Computed values

HSE06 on r²SCAN+rVV10 geometries predicts that wurtzite Al0.67Sc0.33N with Ga on 33.3% of the cation sites (stress-free, one quasi-random Sc16Al16Ga16N48 cell, lowest unconstrained path found for polarization reversal in 48 formula units) (remark: not checked against measurements) has a ferroelectric switching barrier of 69.1 meV per formula unit.